Calculations on silicon as a solute on the (111) face of Cu in Fm3̄m (unreconstructed vicinal (332) surface, close-packed B-type steps (triangular microfacet), terrace width 11.7 Å, Si adatom in an fcc hollow site on the terrace, one per 7.6 Å of step length) with PBEsol (remark: not checked against measurements; on a coarse k-mesh) yield an energy above its best site as an adatom on the terrace of 0.01 eV.